Simulation summary

With r2SCAN, we obtain for the magnesium-tin pair (Mg_Ga–Sn_Ga) in zinc-blende gallium arsenide (F-43m, no. 216) an E(d = 5.67 Å) − E(nearest pair) for q = 0 (lowest found) of 0.06 eV.
Calculations on the aluminum-germanium pair (Al_Ga–Ge_Ga) in hexagonal gallium nitride with r2SCAN yield an E(d = 4.5 Å) − E(nearest pair) for q = +1 (lowest found) of -0.02 eV.
With r2SCAN, we obtain for Ga on Al's site next to Zn on Al's site in alpha-Al2O3 (R-3c) an E(d = 3.85 Å) − E(nearest pair) for q = -1 (lowest found) of -0.02 eV.
With r2SCAN, we obtain for the nitrogen-scandium pair (N_O–Sc_Hf) in monoclinic hafnium oxide an E(d = 3.84 Å) − E(nearest pair) for q = -2 (lowest found) of -0.20 eV, an E(d = 4.02 Å) − E(nearest pair) for q = -2 (lowest found) of -0.18 eV, an E(d = 4.24 Å) − E(nearest pair) for q = -2 (lowest found) of -0.20 eV, an E(d = 4.36 Å) − E(nearest pair) for q = -2 (lowest found) of -0.22 eV, an E(d = 4.45 Å) − E(nearest pair) for q = -2 (lowest found) of -0.20 eV and an E(d = 4.49 Å) − E(nearest pair) for q = -2 (lowest found) of -0.16 eV.